compound; symmetry; method; G [GPa]; Young's modulus (Y) [GPa]
tungsten digermanide; I4/mmm, No. 139; r2SCAN; 154; 365